Calculated properties

When CdSnO2 (#99) (under 3 GPa pressure) is calculated with HSE06@PBE, the computed band gap is 0.79 eV.